Calculated properties

r²SCAN predicts that a lithium atom occupying a zinc lattice site (LiZn) in tetragonal TiZnIn₂ [P4/mmm] (sublattice concentration 1/8) has a substitution energy of -0.59 eV. PET-MAD-S 1.6+D3(BJ) (machine-learned potential) gives a lutetium atom occupying a tin lattice site (LuSn) in stannite-type Cu₂HgSnTe₄ (sublattice concentration 1/4) a substitution energy of -1.99 eV. r2SCAN+D3(BJ)-ATM predicts that an oxygen atom occupying a carbon lattice site (OC) (next to 4 Hf and 2 Zr) in tetragonal HfZr₂C₃ [I4/mmm] (sublattice concentration 1/15) has a substitution energy of -4.39 eV. r2SCAN+rVV10 gives a titanium atom occupying an iron lattice site (TiFe) (15-fold site) in hexagonal Fe₅Si₃ [P6₃/mcm] (sublattice concentration 1/20) a substitution energy of -1.24 eV. optB88-vdW predicts that a silver atom occupying a tin lattice site (AgSn) in cubic BaSnO₃ (sublattice concentration 1/7) (remark: doubtful: it includes the strain energy of another functional's geometry) has a substitution energy of 6.12 eV. PET-OMat-S+D3(BJ) (machine-learned potential) predicts that a calcium atom occupying a rubidium lattice site (CaRb) in tetragonal CsRbOsO₄ [I-4] (sublattice concentration 1/4) has a substitution energy of -1.71 eV. HSE06 predicts that an oxygen atom occupying a phosphorus lattice site (OP) (site 3 of 3) in monoclinic In₂NP [Cm] (sublattice concentration 1/9) has a substitution energy of -1.68 eV. r²SCAN gives a sulfur atom occupying a selenium lattice site (SSe) in tetragonal Ba₂Ag₂NiO₂Se₂ [I4/mmm] (sublattice concentration 1/8) (remark: doubtful: the cells may be in different spin or electronic states, so their differences needn't come from the stated change) a substitution energy of -0.20 eV. LDA gives an arsenic atom occupying a selenium lattice site (AsSe) in rhombohedral Sb₂Se₂Te [R-3m] (sublattice concentration 1/14) (remark: doubtful: it includes the strain energy of another functional's geometry) a substitution energy of 0.76 eV. r²SCAN predicts that Pt substituting for Sn in Sn2TiO4 [P42/mbc] (1 in 8) has a substitution energy of 4.23 eV. optB88-vdW gives a mercury atom occupying a silver lattice site (HgAg) in tetragonal RaAgSF [P4/nmm] (sublattice concentration 1/8) (remark: doubtful: it includes the strain energy of another functional's geometry) a substitution energy of 0.97 eV. SevenNet-l3i5 (machine-learned potential) gives V substituting for Ti in TiMnGa4 [P4/mmm] (1 in 4) a substitution energy of 0.25 eV. LDA predicts that a copper atom occupying a silver lattice site (CuAg) in orthorhombic Au₃Ag [Cmmm] (sublattice concentration 1/8) (remark: doubtful: it includes the strain energy of another functional's geometry) has a substitution energy of 0.27 eV. AM05 predicts that a cadmium atom occupying a zinc lattice site (CdZn) (site 1 of 2) in monoclinic Sr₂Zn₂As₃ [C2/m] (sublattice concentration 1/12) (remark: doubtful: it includes the strain energy of another functional's geometry) has a substitution energy of 0.17 eV. PET-OMat-S (machine-learned potential) predicts that a thallium atom occupying an indium lattice site (TlIn) in tetragonal Ag₂InBSe₄ [I-4] (sublattice concentration 1/4) has a substitution energy of 0.87 eV. r²SCAN predicts that a lutetium atom occupying an yttrium lattice site (LuY) in orthorhombic YMn₂PN [Cmcm] (sublattice concentration 1/6) (remark: doubtful: it relaxed to a cell whose proportions differ from the given one's by over 8%) has a substitution energy of 0.22 eV.